First-principles data

When W on C's site in C (Fd-3m) (charge 0, spin 1, about Td symmetry, nucleus: C with 3 C at 1.50 Å and 1 W at 1.87 Å, 1.87 Å from the atom with the most spin, mean of 4 alike) is calculated with DD-PBE0 on HSE06 geometries, the isotropic ¹³C hyperfine coupling constant is -13.7 MHz, the b(¹³C) (where A∥ = a + 2b) is 0.13 MHz and the Voronoi spin population of the atom is 0.046 electrons. We ran HSE06 hybrid DFT on a substitutional vanadium impurity at the Si site complexed with a substitutional Sc impurity at the Si site in 4H-SiC (4H polytype, charge +1, spin 1/2, on the quasi-cubic site of Si and the quasi-cubic site of Si, about C1 symmetry, nucleus: C with 4 Si at 1.88 to 1.90 Å, 2.81 Å from the atom with the most spin, the higher in isotropic coupling's size of 2 such) and found that its isotropic ¹³C hyperfine coupling constant is 15.5 MHz, its b(¹³C) (where A∥ = a + 2b) is 8.33 MHz, its Voronoi spin population of the atom is 0.074 electrons, its N_s↑ − N_s↓ in the atom's PAW sphere is 0.004 electrons and its p-orbital spin population in the atom's PAW sphere is 0.045 electrons.